Computed values

PBEsol predicts that famatinite Cu3SbS4 (space group I-42m) has a density of electronic states g(E) within roughly 0.2 eV on either side of the Fermi level of 0.252 states/eV per atom.

mBEEF predicts that BiVAs2 (space group R3m) has a density of electronic states g(E) within roughly 0.2 eV on either side of the Fermi level of 0.950 states/eV per atom and an avg. Fermi velocity v_F of 3.641 10⁵ m/s.

HSE06 predicts that zirconium(IV) selenide (space group P4/nmm) (on the lattice of PuSe2) has a density of electronic states g(E) within roughly 0.2 eV on either side of the Fermi level of 0.352 states/eV per atom.

optB88-vdW gives Ta2CoSi2 (space group P4/mbm) a density of electronic states g(E) within roughly 0.2 eV on either side of the Fermi level of 0.821 states/eV per atom.